Calculated properties

| Crystal | Case | Functional | Remark | O–H bond length [angstrom] | O–Si bond length [angstrom] | Interatomic distance of the O-Al bond (substrate to adsorbate) [angstrom] |
|---|---|---|---|---|---|---|
| (101) surface of α-cristobalite SiO2 bearing 2.4 trimethylsiloxy and 2.4 OH groups per square nanometer | surface O atom (bonded to H and Si, and to Al of the adsorbate; 3.4 Å below the adsorbate-free surface's top heavy atom) beside intact adsorbed AlMe2Cl, adsorption density 0.61 nm⁻² | r2SCAN+rVV10 | one of several forms of this termination | 0.97 | 1.69 | 1.96 |